DFT results

[r²SCAN+rVV10] Ag(100) on FeAs2(101) (remark: this method failed a lab check: work of separation): W_sep = 1.98 J/m2
[r²SCAN+rVV10] P63/mmc Hf(10-11) on I4/mcm Ta5Ge3(110): W_sep = 4.06 J/m2, shortest nearest-neighbour distance across the interface = 2.68 Å, work function difference (film minus the substrate) = -0.0903 eV
[r²SCAN+rVV10] Ni3Se2(10-11) on MoN(10-10): W_sep = 1.81 J/m2, shortest nearest-neighbour distance across the interface = 1.89 Å
[r²SCAN+rVV10] Zr(10-10) on ScS(100): W_sep = 2.02 J/m2, shortest nearest-neighbour distance across the interface = 2.52 Å, work function difference (film minus the substrate) = 1.03 eV
[r²SCAN+rVV10] RbLaS2(10-14) on MgO(100): W_sep = 0.525 J/m2, shortest nearest-neighbour distance across the interface = 2.55 Å, potential step due to the interface dipole = 0.116 eV
[r²SCAN+rVV10] Ba3GeO(010) on cubic LaAlO3(100): W_sep = 2.49 J/m2, shortest nearest-neighbour distance across the interface = 1.97 Å, potential step due to the interface dipole = 0.698 eV
[r²SCAN+rVV10] TaTe4(100) on SrZnO2(101) (remark: this method failed a lab check: work of separation): W_sep = 0.505 J/m2
[r²SCAN+rVV10] Fm-3m Rh(100) on P-3m1 Ni2In3(10-10): W_sep = 3.77 J/m2, shortest nearest-neighbour distance across the interface = 2.52 Å, work function difference (film minus the substrate) = 0.886 eV